First-principles data

Task: estimate the transition-state theory on HSE06-D3(BJ)//r²SCAN+rVV10 result for the reaction SiH3Cl → SiH3* + Cl* on dried a-SiO<sub>2</sub> substrate with strained Si exposed at the surface and free OH at 1.4 groups/nm² (cell footprint 1.45 nm², gas pressure set to 10 Pa) (remark: r2SCAN+rVV10 missed its lab check on sticking probabilities; one patch of a glass that a learned potential made; the slab has a lower form).
Answer: base-10 logarithm of the per-site net rate in s⁻¹ at 150 °C, assuming no competing reactions -1.3, base-10 logarithm of the per-site net rate in s⁻¹ at 250 °C, assuming no competing reactions -1.0, base-10 logarithm of the per-site net rate in s⁻¹ at 350 °C, assuming no competing reactions -0.7 and base-10 logarithm of the per-site net rate in s⁻¹ at 450 °C, assuming no competing reactions -0.5